{"compound": "the gas-phase ligand exchange MoOF4 + BCl3 → MoOClF3 + BCl2F", "method": "CCSD(T)//ωB97X-D3(BJ)", "remark": "not checked against measurements; its basis overbinds saddles with such heavy atoms, so the barrier is probably too low", "ΔHTS (298 K, singlet, step 1 of 2, vs. separated reactants) [kJ mol⁻¹]": -1.5}
{"compound": "rock salt-type AlN:Mg,Mo (37.5% Mg, 12.5% Mo, relative to all cations)", "system": "stress-free, one quasi-random Al24Mg18Mo6N48 cell", "method": "HSE06 on r²SCAN+rVV10 geometries", "remark": "the same calculation in r2SCAN+rVV10 missed its lab check; an electronic state is unsure; a structure has almost no gap, so the k-mesh may be too coarse", "energy referenced to the wurtzite polymorph [meV per formula unit]": 11.4}
{"compound": "bare Mo(110)", "system": "band of the rock of CH3 bonded to C (mixed with the twist of CH2 bonded to C and three Mo; the lower in wavenumber of 2 such; one mode per cell) at the reacting site before the step Et* → CH2=CH2* + H* (earlier: Et is adsorbed alone), 1.1 nm² cell", "method": "r²SCAN+rVV10", "fraction of the band's vibrational character from the assigned motion [%]": 75}
{"compound": "theta-aluminium oxide", "system": "N_O-N_O, charge +1, spin 1/2, on the O site with 3 Al at a mean 1.79 Å and the O site with 3 Al at a mean 1.79 Å, about C2h symmetry", "method": "PBEsol on HSE06 geometries", "remark": "this charge is never the stable one", "N↑ − N↓ summed over all Al atoms [electrons]": 0.12, "N↑ − N↓ summed over all N atoms [electrons]": 0.72, "N↑ − N↓ summed over all O atoms [electrons]": 0.16}
{"compound": "reaction Rh(hfac)(CO)2* + O* → Rh(CF3C(O)CC(CF3)O)(CO)2* + OH* on Rh(211) precovered with 5.6 O per nm²", "system": "1.78 nm² cell, hfac: hexafluoroacetylacetonate", "method": "harmonic transition-state theory on optB88-vdW//rev-vdW-DF2", "remark": "the same calculation in rev-vdW-DF2 missed its lab check on clean surfaces' barriers; the layer rearranges into a higher form than its reference, and a lower one may exist; may be too fast, as any rise to the separated fragments isn't counted", "log10 of the forward rate constant in s⁻¹ at 200 °C, per site at unit coverages": -7.8, "log10 of the forward rate constant in s⁻¹ at 300 °C, per site at unit coverages": -4.1, "log10 of the forward rate constant in s⁻¹ at 400 °C, per site at unit coverages": -1.5}
{"compound": "cubic BN (F-43m) doped with Ge on 3.12% of the N sites (2.7×10²¹ cm⁻³)", "system": "periodic array of neutral dopants, at the undoped r2SCAN lattice, site symmetry 3m, no spin-orbit coupling", "method": "LAK on r²SCAN geometries", "remark": "not checked against measurements; another form is close in energy, and other methods may prefer it", "ΔE on doping of the lowest split CBM level (minority spin) [eV]": -0.089, "spectral weight, lowest split CBM level (minority spin) [%]": 31, "energy of the second-lowest minority-spin CBM-derived level relative to the undoped CBM [eV]": 0.082, "spectral weight of the second-lowest CBM-derived level (minority spin) [%]": 65}
{"compound": "SiMe3(NMe2) adsorbed on AlN(0001), with three F for every four top Al atoms", "system": "coverage 1.00 per nm², intact", "method": "r²SCAN+rVV10", "remark": "the slab has an unscreened polarization field; a bond of the surface opens", "total Bader charge summed over the adsorbate atoms, net of nuclear charge [e]": 0.10, "vacuum-level change caused by the adsorbate [eV]": -0.41}
{"compound": "additional tungsten atom in the amorphous Zr2Al2O7 matrix", "system": "charge 0, mean over cells' lowest sites", "method": "r²SCAN+rVV10 on r²SCAN geometries", "remark": "not checked against measurements; a learned potential made the glass; an electronic state is unsure", "heat of solution relative to bulk W [eV]": 4.25, "solution energy relative to a free W atom [eV]": -4.10}